[GGA-PBEsol] CsRbZrCl₆ in F4̄3m: density ρ = 3.235 g/cm3, nearest-neighbor distance averaged over all atoms = 2.718 Å, unit-cell parameter a = 10.24 Å, ⟨d⟩ from the Zr site to its 6 NNs = 2.460 Å
[LDA] ordered Al₀.₅Ga₀.₅As in Pmc2₁: density ρ = 4.580 g/cm3, nearest-neighbor distance averaged over all atoms = 2.435 Å
[GGA-PBEsol] NbPdGe in P4/nmm: density ρ = 9.218 g/cm3, nearest-neighbor distance averaged over all atoms = 2.583 Å, unit-cell parameter a = 3.806 Å, lattice parameter c = 6.765 Å, ⟨d⟩ from the Nb site to its 12 NNs = 2.795 Å
[GGA-PBEsol] LiLu₄AlSe₈ in F4̄3m, biaxially strained by -1.2% in the (110) plane: density ρ = 6.513 g/cm3, nearest-neighbor distance averaged over all atoms = 2.528 Å, minimum first-shell distance around Lu = 2.698 Å, longest Lu–neighbour distance in the first coordination sphere = 2.843 Å, (110) out-of-plane strain = 1.177 %